## hydrogen interstitial (H_i) in a-In-Ga-Zn-O with In:Ga:Zn = 1:1:4, mean over samples
HISS + transition-state theory with r2SCAN prefactors results
remark: a learned potential made the glass; the activation energy is too high, to judge by measurements
trap-limited defect diffusivity at 100 °C as log10(D in cm²/s), E_F at the CBM, trapping in charge state -1: -20.1
trap-limited defect diffusivity at 200 °C as log10(D in cm²/s), E_F at the CBM, trapping in charge state -1: -16.1

## AlPt [No. 198], freestanding (100) thin film (t = 0.73 nm), 6 atomic layers, both faces Al/Pt-terminated and cut 0.92 Å above the next Al/Pt layer, with 4.2 F atoms/nm² adsorbed in an ordered layer on the top face
r²SCAN results
remark: not checked against measurements
surface binding energy per adsorbed F atom with respect to ½ F2 (negative if favourable, not ZPE-corrected): -4.11 eV

## 4H-CSi, Ga_Si-H_i associate, 4H polytype, charge 0, on the Si site with 4 C at 1.89 to 1.90 Å, atom: C with 1 H at 1.10 Å and 3 Si at 1.87 to 1.89 Å, 1.1 Å from the defect
r2SCAN ΔSCF results
remark: such values missed their lab check
initial-state component of the carbon 1s XPS chemical shift, referenced to the same crystallographic site in the defect-free host: 0.50 eV
final-state contribution to the C 1s core-level shift relative to the same site in the perfect crystal: 0.06 eV

## beta-N4Si3 [No. 176], Au_i defect, charge +1, no free-carrier scattering, 1e20 defects/cm³, averaged over directions
HSE06 (partly with r2SCAN force constants) + T-matrix and Boltzmann transport results
remark: the same calculation in r2SCAN missed its lab check on dopants that give free carriers; the defect's scattering is probably a little low; this method makes the pure crystal's conductivity far too high
κ_L at 200 K: 163 W/(m·K)
κ_L at 400 K: 88.9 W/(m·K)
κ_L at 600 K: 59.4 W/(m·K)

## the gas-phase reaction Hf(N(CH3)2)3Cp + cyclo[CH2SiH2CH2SiH2] → Hf(CH2SiH2CH2SiH2(cyclo[CHCHCHCHCH]))(N(CH3)2)3, second reactant: a molecular model of a carbosilane ring of two Si; surface modeled: a low-k organosilicate
PW6B95-D3(BJ)//ωB97X-D3(BJ) results
remark: not checked against measurements
enthalpy of reaction at 298 K: 54.4 kJ mol⁻¹

## amorphous 3:2:1 indium-gallium-zinc oxide, 13 O atoms (those within 4 Å of the defect) at interstitial H (charge -1; as H on metal; nearest metals In at 1.8 Å, In at 1.9 Å, In at 2.7 Å, In at 3.0 Å and Zn at 3.2 Å)
r²SCAN results
remark: not checked against measurements; a learned potential made the glass; usually not the lowest form at this charge; without the cell's charged background, about 0.2 eV higher per unit of positive charge
average initial-state O 1s BE shift vs. the same atoms in the defect-free cell: -0.15 eV

## amorphous In-Ga oxide (In:Ga = 1:5), O atom (neighbours Ga at 1.83 Å (which has 4 O), Ga at 1.89 Å (4 O), Ga at 2.14 Å (5 O); 1.45 Å from the defect) at an O vacancy (charge +2; the missing O was bonded to 1 In and 2 Ga; nearest metals Ga at 1.7 Å, Ga at 2.3 Å, In at 2.5 Å, Ga at 3.0 Å and Ga at 3.2 Å), 1 eV broadening, energy scale calibrated to ZnO's measured peak
LAK with a full core hole on r2SCAN geometries results
remark: such values missed their lab check; a learned potential made the glass
onset energy of the oxygen K-edge NEXAFS spectrum at the 0.25 Mb level: 532.02 eV
centre of gravity of the oxygen K-edge X-ray absorption spectrum over 528–548 eV: 538.66 eV
1st peak energy in O K-XANES (of 3 peaks): 533.9 eV
O K-edge XAS peak position (peak 2 of 3): 539.9 eV
O K-edge absorption peak energy (3rd of 3 peaks): 546.4 eV

## Al6Re [No. 63], 0.2 at.% excess Al
r2SCAN + transition-state theory with r2SCAN vibrations results
remark: this method missed its lab check on diffusion in compounds; a lower path may exist; may not be converged with the cell's size
Arrhenius activation energy of the b-axis net-transport diffusion coefficient (not the tracer one) of Re at 300 °C: 4.24 eV
log₁₀ of the b-axis Re diffusivity for net mass transport (not the tracer diffusivity) in cm²/s at 100 °C: -59.7
log₁₀ of the b-axis Re diffusivity for net mass transport (not the tracer diffusivity) in cm²/s at 300 °C: -39.6
log₁₀ of the b-axis Re diffusivity for net mass transport (not the tracer diffusivity) in cm²/s at 400 °C: -34.1
frequency factor D_0 of the rhenium net-transport diffusivity (not the tracer value), b-axis direction: 0.004 cm²/s
activation volume ΔV* of the net-transport diffusion coefficient of Re along b (not the tracer coefficient): 0.47 atomic volumes